Simulation summary

compound & system & functional & remark & result \\
\hline
SiO2(101) (α-cristobalite, 4.9 single silanols/nm²) & reaction O-SiHCl2* + NH3 → O-SiCl2(NH2)* + H2 (co-reactant's ligand exchange; following O-H* + SiHCl3 → O-SiHCl2* + HCl; the grafted Si is bonded to one O of the surface), simulation cell of area 1.63 nm² & r2SCAN+rVV10 & - & theoretical E_LUMO − E_HOMO of the thin slab before the step (surface states counted) 6.71 eV; theoretical band gap Eg of the thin slab with surface states at the transition-state geometry 5.69 eV; theoretical energy gap of the reacted thin slab including surface states once any gaseous product has left 6.26 eV \\
Cl-terminated Si(100)-(2×1) (one Cl per dimer atom) & etch step (*Si)2(*SiCl)SnCl → the surface without it + SnCl2(g) (SnCl2 leaving, with its neighbour's Cl; Sn in place of the reacting Si atom), in-plane cell area of 1.18 nm² & HSE06-D3(BJ)//r2SCAN+rVV10 & its k-points omit Γ, so the gap may be too wide & theoretical thin-slab energy gap before the reaction step, taking surface states into account 1.92 eV; HOMO level of the slab before the etch step (E_vac = 0) -6.58 eV; lowest unoccupied orbital energy of the initial slab on the absolute vacuum scale -4.66 eV \\
(100)-oriented Si0.5Ge0.5 with a 2×1 surface whose dimer atoms each carry one H & etch step (*Ge)(*Si)(*SiH)GeH + H(g) → (*Ge)(*Si)GeH2 + *SiH• (H• breaking the Ge-Si dimer bond, from the Ge side), at a site with one Ge that starts bonded to H at 1.54, Si at 2.40, Si at 2.46 and Ge at 2.44 Å, whose 2.46 Å bond breaks, 1.22 nm² cell & HSE06-D3(BJ)//r2SCAN+rVV10 & its k-points omit Γ, so the gap may be too wide; one random arrangement of the alloy & theoretical thin-slab energy gap before the reaction step, taking surface states into account 2.07 eV; HOMO level of the slab before the etch step (E_vac = 0) -5.26 eV; lowest unoccupied orbital energy of the initial slab on the absolute vacuum scale -3.19 eV; theoretical band gap of the thin slab with adsorbed products, including surface states 1.59 eV \\